When CdMnSe2 in Pm (biaxial ε∥ = +2%, (100) plane) is calculated with LDA, the largest atomic spin magnetic moment is 4.519 μB, the strain-induced change in total energy is 5.459 meV per atom and the mean biaxial stress (tension positive) is 1.748 GPa. We ran PET-OMat-S (machine-learned potential) on O5TiW in Amm2 (+3% [001] uniaxial strain) and found that its volume is 13.7 Å^3/atom. We ran PBE on Al6AsP5 in P3m1 and found that its theoretical band gap is 1.62 eV. We ran PBE on Al3O6Y in R3 and found that its CBM effective mass is 0.44 m_e. When CGe2Sn3 in I-4m2 (biaxial ε∥ = +1.5%, (001) plane) is calculated with MACE-MPA-0 (machine-learned potential), the strain-induced change in total energy is 2.882 meV per atom and the mean biaxial stress (tension positive) is 1.250 GPa. We ran PBEsol on SnSi7C8 in Pm (+4.5% shear strain between [010] and [001]) and found that its orientationally averaged effective hole mass (harmonic average) is 0.652 m_e. When a sheet of CrCl3 (+1.5% biaxial strain in its plane) is calculated with HSE06, the E_vac − E_CBM is 4.47 eV. We ran PBE on AuIn2Sn2 in C2/c (+2.4% [001] uniaxial strain) and found that its maximum first-shell Sn–neighbour separation r_max is 3.131 angstrom and its average strain perpendicular to the loading direction is -0.828 %. We ran PBEsol on C5Si4Ti in R3m (biaxial ε∥ = -1%, (0001) plane) and found that its CBM effective mass is 1.04 m_e. We ran r²SCAN+rVV10 on Hg3Zr in Pm-3m and found that its C44 is 48.18 GPa, its isotropic Poisson ratio (VRH) is 0.368, its polycrystalline longitudinal sound velocity is 3.205 km s⁻¹, its polycrystalline transverse sound velocity is 1.464 km s⁻¹ and its Debye temperature from elastic constants is 177.3 K. We ran PBE on PbScY in I4/mmm (biaxial ε∥ = -1.5%, (001) plane) and found that its volume is 26.9 Å^3/atom. We ran PET-OMat-S (machine-learned potential) on AlAs5In6N2 in Cm and found that its lowest zone-centre optic mode frequency (negative when imaginary) is 40.16 1/cm. When La3N3O4Si2 in Immm is calculated with MACE-MPA-0 (machine-learned potential), the lowest zone-centre optic mode frequency (negative when imaginary) is 74.76 1/cm. When Se3TaTeZr in P3m1 (at the lattice parameters of TaMoSe3Te) is calculated with LDA, the N(E) within ~0.2 eV of EF is 0.747 states/eV per atom. We ran PBEsol on La2MnNiS6 in Fm-3m (at 5 GPa) and found that its net spin moment is 0.34 μB/atom. We ran PBEsol on BaCaHf2O6 in Imm2 and found that its crystal density is 7.737 g/cc, its mean nearest-neighbour (NN) spacing is 2.155 angstrom, its a-axis lattice constant is 5.804 angstrom, its b-axis lattice constant is 8.091 angstrom, its unit-cell parameter c is 5.762 angstrom and its average distance from the Hf site to its 6 nearest neighbors is 2.077 angstrom. We ran r²SCAN+D3(BJ)-ATM+SOC on Sb4Se3Te3 in C2/m and found that its volume is 30.5 Å^3/atom. We ran HSE06@PBE on yttrium monoaluminate in R-3c (under uniaxial strain of -3.6% in the [0001] direction, other dimensions fixed) and found that its theoretical minimum direct band gap is 6.950 eV. We ran LDA on AlBNP in Amm2 (remark: doubtful: it includes the strain energy of another functional's geometry) and found that its E_f is -0.21 eV per atom. We ran PET-OMat-S (machine-learned potential) on ordered Ga0.25Al0.75 in Cmmm and found that its E_f is 0.03 eV per atom. When CuNa2NbO4 in P-6m2 (at 3 GPa) is calculated with MACE-MPA-0 (machine-learned potential), the volume is 13.1 Å^3/atom. When Sc2In2Al3N7 in R3m is calculated with SevenNet-0 (machine-learned potential), the volume is 10.6 Å^3/atom. When B4Cd3Co3O12 in R3 is calculated with PBE+U, the largest atomic spin magnetic moment is 2.720 μB. When L10 FePd (NSP calculation) is calculated with revPBE, the N(E) within ~0.4 eV of EF is 2.165 states/eV per atom.